First-principles data

With PBEsol+DMFT, we obtain for a (10-10)-oriented trigonal Ti5Co7 surface (space group P-3m1, #164) (4.1 Å thick layer) a calculated band gap of 0.00 eV.
With PET-OMAD-S (machine-learned potential), we obtain for a neutral C interstitial defect (C_i) in trigonal Sc2HfN3 (space group P-3m1, #164) (24-atom supercell, elemental reference states) a formation energy of 4.85 eV.